DFT results

Q: What does HSE06 hybrid DFT give for Hg2PdMg4 in R-3m (keeping the Mg4PdZn2 lattice)?
A: The bulk modulus is 82 GPa.

Task: estimate the MACE-MPA-0 (machine-learned potential) result for Ag5Ti2 in R-3m.
Answer: bulk modulus 88 GPa

Task: estimate the PET-MAD-S 1.6+D3(BJ) (machine-learned potential) result for C7H6N4Se3 in P-1.
Answer: bulk modulus 8 GPa

Task: estimate the MACE-MPA-0 (machine-learned potential) result for Cr6V7 in R-3m.
Answer: bulk modulus 182 GPa

Q: What does PET-MAD-S 1.6 (machine-learned potential) give for La2Rh3Cd in R-3m (on the lattice of La2Rh3Zn)?
A: The bulk modulus is 143 GPa.

Task: estimate the MACE-MPA-0 (machine-learned potential) result for Cr4CN in I-4m2.
Answer: bulk modulus 218 GPa

Q: What does PET-OMAD-S (machine-learned potential) give for AuAsTe in C2/c (remark: doubtful: it relaxed to a cell whose proportions differ from the given one's by over 8%)?
A: The bulk modulus is 40 GPa.

Q: What does SevenNet-l3i5 (machine-learned potential) give for Ni5V in F-43m?
A: The bulk modulus is 176 GPa.

Q: What does HSE06 hybrid DFT give for SrBaO2 in P4/mmm?
A: The bulk modulus is 82 GPa.

Q: What does MACE-MPA-0 (machine-learned potential) give for SnIn2STe2 in P3m1?
A: The bulk modulus is 39 GPa.

Q: What does PET-MAD-S 1.6 (machine-learned potential) give for Sn6SSe2Te3 in C2/m?
A: The bulk modulus is 43 GPa.

Q: What does MACE-MPA-0+D3(BJ) (machine-learned potential) give for ZnAg2GeS2Se2 in Fmm2?
A: The bulk modulus is 57 GPa.